Al3Sc [No. 221], substrate-free layer, 1.3 nm thick, parallel to the (110) plane, 9 atomic planes, Al termination on each side, ordered O adsorption on the top surface at 4.2 atoms nm⁻² by DFT-r2SCAN => Fermi-level DOS normalized per conductor atom 0.417 states/(eV atom)
bare AlN (10-10) substrate, C atom (in C2H5; bonded to 3 H and C) of reacted AlEt3 (split into C4H10Al (on Al and N) and C2H5 (on Al)), adsorption density 1.08 nm⁻² by PBEsol ΔSCF on r²SCAN+rVV10 geometries (remark: not checked against measurements; other products may be lower) => C 1s CLS (zero at C attached to 3 H and C in gas-phase AlEt3) -0.70 eV